At the rev-vdW-DF2 level, the reaction Ir(cod)(Cp)* → Ir(cyclo[CCH2CH2CHCHCH2CH2CH])(Cp)* + H* on Ir(211) (cod: 1,5-cyclooctadiene) shows a d_TS(C-H), breaking bond of 1.26 Å, a ν_imag of the transition state (magnitude, slab frozen) of 34 cm⁻¹, a net QTAIM charge on the adsorbate in the transition state of 0.52 e and a zero-point energy contribution to the forward activation barrier of -0.11 eV.
At the HSE06 on r2SCAN+rVV10 geometries level, layered hexagonal (held flat) GaN with B on 4.17% of the cation sites (clamped to the wurtzite phase's (0001) plane at 0% biaxial strain, one quasi-random Ga46B2N48 cell) (remark: this method missed its lab check) shows a calculated energy band gap (counting any defect levels) of 3.46 eV.